Simulation summary

rhombohedral PdSnF6 [R-3m, no. 166]
functional: N12
orientationally averaged effective hole mass (harmonic average): 1.887 m0

triclinic C10H8Cl2CuI2N2 [P-1, no. 2], +0.5% uniaxial strain along [100]
functional: HSEsol
remark: doubtful
orientationally averaged effective hole mass (harmonic average): 1.525 m0

wolframite-type NiWO4, +1% biaxial strain in the (010) plane
functional: DFT (PBEsol)
remark: doubtful: the gap is so narrow that the bands may be inverted
orientationally averaged effective hole mass (harmonic average): 1.519 m0

tetragonal Ga2CS [P-4m2, no. 115]
functional: DFT (r2SCAN)
orientationally averaged effective hole mass (harmonic average): 0.334 m0

tetragonal CaB2Te4 [I4/m, no. 87]
functional: MS2
orientationally averaged effective hole mass (harmonic average): 0.574 m0

4H-SiC [P6_3mc, no. 186], +1.5% shear strain between [1-100] and [11-20]
functional: TASK
orientationally averaged effective hole mass (harmonic average): 0.698 m0
expt.: unstrained SiC (4H, P63mc): hole mass 1 m_e (300 K)

cubic BaPbHf2O6 [Fm-3m, no. 225]
functional: DFT (r2SCAN)
remark: doubtful
orientationally averaged effective hole mass (harmonic average): 1.559 m0

rhombohedral InGa3S4 [R3m, no. 160], at 8 GPa
functional: rev-vdW-DF2
orientationally averaged effective hole mass (harmonic average): 0.332 m0

rhombohedral NaCl [R3m, no. 160], -3% biaxial strain in the (11-20) plane
functional: DFT (r2SCAN)
orientationally averaged effective hole mass (harmonic average): 2.134 m0
total energy per atom referenced to zero strain: 1.542 meV/atom
average of the two in-plane principal stresses (tension taken as positive): -0.176 GPa

POF [P21]
functional: rVV10
remark: doubtful
orientationally averaged effective hole mass (harmonic average): 1.138 m0

CH3F [P21/c]
functional: HSE06+D3(BJ)
remark: doubtful
orientationally averaged effective hole mass (harmonic average): 2.744 m0

C10H10O2S2 [C2/c]
functional: r2SCAN+rVV10
orientationally averaged effective hole mass (harmonic average): 3.432 m0

brookite TiO2, +1.8% shear strain between [001] and [100]
functional: optPBE-vdW
orientationally averaged effective hole mass (harmonic average): 1.528 m0
expt.: unstrained TiO2 (anatase, I41/amd): hole mass 0.8 m_e

Ge2Pb3ZnO6 [P4mm]
functional: TASK
orientationally averaged effective hole mass (harmonic average): 0.904 m0

monoclinic PbF4 [C2/c, no. 15]
functional: vdW-DF-C09
remark: doubtful
orientationally averaged effective hole mass (harmonic average): 1.143 m0

tetragonal Rb2SI4 [I4/mmm, no. 139]
functional: DFT-LDA
remark: doubtful
orientationally averaged effective hole mass (harmonic average): 4.132 m0

cubic FrKGaAgCl6 [F-43m, no. 216]
functional: DFT (PBEsol)
remark: doubtful
orientationally averaged effective hole mass (harmonic average): 0.631 m0

tetragonal Na2LiPSe4 [I-4, no. 82]
functional: DFT (PBEsol)
orientationally averaged effective hole mass (harmonic average): 0.871 m0
median of the optical transition energies: 5.056 eV

triclinic C10H34N4Na2O22P4 [P-1, no. 2]
functional: TASK
remark: doubtful
orientationally averaged effective hole mass (harmonic average): 6.786 m0

matlockite-type BaFBr [P4/nmm, no. 129]
functional: WC
orientationally averaged effective hole mass (harmonic average): 1.058 m0

orthorhombic Sc2VPO8 [Amm2, no. 38]
functional: DFT (r2SCAN)
remark: doubtful
orientationally averaged effective hole mass (harmonic average): 1.957 m0

monoclinic Zn6SSe2Te3 [Pm, no. 6], +3% biaxial strain in the (001) plane
functional: DFT (PBEsol)
orientationally averaged effective hole mass (harmonic average): 0.424 m0
total energy per atom referenced to zero strain: 14.80 meV/atom
average of the two in-plane principal stresses (tension taken as positive): 3.212 GPa

monoclinic TaSb2BiO10 [Cm, no. 8], at 8 GPa
functional: DFT (PBEsol)
remark: doubtful
orientationally averaged effective hole mass (harmonic average): 1.832 m0

monoclinic Cs2CdAsH [P2_1/m, no. 11]
functional: DFT (r2SCAN)
remark: doubtful
orientationally averaged effective hole mass (harmonic average): 3.081 m0